With r2SCAN meta-GGA, we obtain for Pb2Sn4BeCdTe8 (Fmmm) a volume of 31 Å³/atom.
Calculations on ZnMg4S5 (R3m, No. 160) (-1.5% uniaxial strain along [11-20]) with HSE06 hybrid DFT yield an average Poisson strain of 0.481 %.